Calculations on a surface Zr atom (bonded to 6 O, and to O of the adsorbate; 1.3 Å below the adsorbate-free surface's top heavy atom) beside the adsorbed product of the step O-Hf(NMe2)3* + H2O → O-Hf(NMe2)2(OH)* + HNMe2 (earlier: Hf(NMe2)4 binds at O-H and loses NMe2 as HNMe2) on hydroxylated m-ZrO2(-111) slab with 4.5 bridge-bonded OH per nm² of surface (coverage 0.75 per nm²) with PBEsol ΔSCF on r2SCAN+rVV10 geometries (remark: its lab check passed, but had no case like this; the product may have lower forms; less sure, as electrons probably drifted into a level that the hole pulls down; less sure for a transition metal in a compound) yield a zirconium 3d5/2 core-electron binding energy shift (ΔCEBE) from the same level in the substrate of 0.27 eV.